crystal & space group & case & theory & remark & result \\
\hline
rhombohedral Ba$_{2}$SrW$_{2}$O$_{9}$ & R$\bar{3}$m & shear strain of +1.12% between the [1$\bar{1}$00] and [0001] directions & PBEsol & - & strain energy 0.292 meV atom⁻¹; shear stress component 0.621 GPa \\
tetragonal Sc$_{2}$MoAl$_{5}$ & I4mm & - & PBEsol & - & mean atomic volume 16.8 A^3/atom \\
monoclinic Cs$_{4}$AuLiAs$_{2}$ & C2/m & - & GW (G₀W₀@r2SCAN) & - & computed band gap 1.93 eV \\
MnSi2 & P4/mmm & - & rVV10 & - & mean atomic volume 13.2 A^3/atom \\
monoclinic Zn$_{2}$Si$_{2}$Sb$_{3}$As & C2 & - & r2SCAN & - & computed band gap 0.78 eV \\
hexagonal BaSrMg$_{4}$Ag$_{6}$ & P6/mmm & - & PBEsol & - & E$_{f}$ -0.21 eV/atom \\
tetragonal ZrAg$_{5}$ & P4/mmm & - & vdW-DF2 & - & mean density of states in a window of roughly ±0.2 eV centred on E$_{F}$ 0.571 states/eV per atom \\
tetragonal Rb$_{2}$TaSCl$_{5}$ & I4mm & - & rev-vdW-DF2 & - & mean atomic volume 27.8 A^3/atom \\
trigonal SrMg$_{5}$As$_{4}$ & P$\bar{3}$m1 & - & r2SCAN+rVV10 & doubtful: it includes the strain energy of another functional's geometry & E$_{f}$ -0.95 eV/atom \\
tetragonal TaTiCo$_{6}$ & P4/mmm & - & r2SCAN+rVV10 & doubtful: the average over energy may be far from the value at the Fermi level itself, and can even change the other way & mean density of states in a window of roughly ±0.2 eV centred on E$_{F}$ 0.808 states/eV per atom \\
orthorhombic VMoPt$_{4}$ & Pmmm & - & r2SCAN+rVV10 & - & mean atomic volume 14.6 A^3/atom \\
CaYPdAg & F-43m & - & rev-vdW-DF2 & - & mean atomic volume 22.5 A^3/atom \\
tetragonal Mg$_{2}$Pt$_{4}$Ag$_{2}$B & I4/mmm & - & SCAN & doubtful: it includes the strain energy of another functional's geometry & E$_{f}$ -0.58 eV/atom \\
rhombohedral LaHCl$_{2}$ & R3m & - & PBEsol+D3 & doubtful & m$_{e}$* 1.94 m_e \\
tetragonal WOCl$_{4}$ & I4 & (001) in-plane biaxial strain of -0.5% & GLLB-SC & - & computed min. direct gap 3.300 eV \\
Rh2CdHg3 & Cmmm & - & HISS+SOC & - & computed band gap 0.00 eV \\
B19 WIr & - & ε$_{biax}$ = -2.25% in the (010) plane, all other strains zero & SevenNet-0 (machine-learned potential) & without LO-TO splitting & ω$_{max}$(Γ) 180 1/cm \\
bcc SF$_{6}$ & Im$\bar{3}$m & under an applied pressure of 4 GPa & LDA & without LO-TO splitting & ω$_{max}$(Γ) 896 1/cm \\
tetragonal Ta$_{2}$AuAl & P4/mmm & - & HSE06 & - & mean atomic volume 16.8 A^3/atom \\
rhombohedral MgSn$_{5}$ & R32 & - & PBEsol & - & mass per unit volume 6.744 g/cm³; average nearest-neighbor distance ⟨d$_{NN}$⟩ 3.269 angstrom; cell parameter a 5.681 angstrom; lattice parameter c 16.33 angstrom; average Sn-site bond length (12 nearest neighbors) 3.299 angstrom \\
rhombohedral CaHfO$_{3}$ & R$\bar{3}$ & - & B1WC & - & computed min. direct gap 6.524 eV \\
Y2TeH4 & R-3m & - & PBEsol & without LO-TO splitting & ω$_{max}$(Γ) 1150 1/cm \\
cubic ZrAuAl & F$\bar{4}$3m & - & EAM (force field) & - & mean atomic volume 22.7 A^3/atom \\
trigonal MoNbCSn & P$\bar{3}$m1 & - & PET-MAD-S 1.6 (machine-learned potential) & - & bulk modulus K 147 GPa \\